At the DFT-HSE06 level, stannite Cu₂HgSnSe₄ shows an E_form of -0.39 eV per atom.
At the DFT-HSE06 level, L-Mg₂NF shows an E_form of -1.87 eV per atom.
At the r2SCAN+rVV10 level, ZrSnO₄ in Cmmm, #65 shows an E_form of -2.83 eV per atom.
According to DFT-r2SCAN, Mo₁₆TcNi₃₁ in Fmm2, #42 (nonmagnetic calculation) has an E_form of -0.03 eV per atom.
According to DFT-r2SCAN, ordered Mg₀.₂Hg₀.₈Te in I4̄, #82 has an E_form of -0.36 eV per atom.
According to DFT-r2SCAN, Co7Si16Bi in Fm-3m has an E_form of -0.17 eV per atom.
At the DFT-r2SCAN level, Hf₂Co in Fd3̄m, #227 shows an E_form of -0.19 eV per atom.
At the DFT-r2SCAN level, ZnSiAsP in I212121 shows an E_form of -0.33 eV per atom.
According to DFT-r2SCAN, Ti8CN3 in Cmmm has an E_form of -1.29 eV per atom.
At the DFT-r2SCAN level, ThFe2Ge2 in I4/mmm shows an E_form of -0.43 eV per atom.
According to DFT-r2SCAN, Ag2HgSiSe3S in Cm has an E_form of -0.34 eV per atom.
At the DFT-r2SCAN level, Sc₃₆In₁₈BN₁₈ in P3m1, #156 (nonmagnetic calculation) shows an E_form of -1.22 eV per atom.
At the DFT-r2SCAN level, Ti₄TaIr in C2/m, #12 shows an E_form of -0.39 eV per atom.
According to DFT-PBEsol, NbGeAs in P4/nmm, #129 has an E_form of -0.53 eV per atom.
At the r2SCAN+rVV10 level, Ruddlesden–Popper Cs₃Pb₂Br₇ shows an E_form of -1.55 eV per atom.
At the DFT-r2SCAN level, Sr4Ru3O10 in Cmce shows an E_form of -2.18 eV per atom.
According to DFT-r2SCAN, Mg₂Al₇ in C2/m, #12 has an E_form of 0.02 eV per atom.
At the DFT-HSE06 level, CaCu₂SiSe₄ in Pmn2₁, #31 shows an E_form of -0.84 eV per atom.
At the r2SCAN+rVV10 level, La₂SbBr₂ in R3̄m, #166 shows an E_form of -1.87 eV per atom.
At the DFT-r2SCAN level, Hf6Zr3N in P63/mcm shows an E_form of -0.41 eV per atom.
At the revTPSS level, Co₆Al₁₉ in C2/m, #12 shows an E_form of -0.36 eV per atom.
According to r2SCAN+rVV10, LiCa4Ag3 in Pmm2 has an E_form of -0.20 eV per atom.
At the r2SCAN+rVV10 level, Ge₇TaTe₁₆ in I4̄, #82 shows an E_form of -0.01 eV per atom.
According to DFT-r2SCAN, CeCuZnP₂ in P3m1, #156 has an E_form of -0.89 eV per atom.
According to DFT-r2SCAN, Nb₅Se₂S₂ in C2/m, #12 has an E_form of -0.92 eV per atom.
According to DFT-r2SCAN, CsHg2Bi in Pnma has an E_form of -0.21 eV per atom.
According to DFT-r2SCAN, Hf₂CoAl₃ in R3̄m, #166 has an E_form of -0.51 eV per atom.
According to DFT-r2SCAN, Ba₂Ca₂(PO₄)₂(SeO₃) in P2₁/c, #14 has an E_form of -2.79 eV per atom.
At the DFT-r2SCAN level, Tl₂MgTe₂ in Ibam, #72 shows an E_form of -0.61 eV per atom.
According to r2SCAN+rVV10, RbCuPdS₅ in P2₁/m, #11 has an E_form of -0.55 eV per atom.
According to DFT-r2SCAN, Ho₅Sb₃ in P6₃/mcm, #193 has an E_form of -1.07 eV per atom.
At the DFT-r2SCAN level, CaLaCo₄Ge₄ in P4/mmm, #123 shows an E_form of -0.46 eV per atom.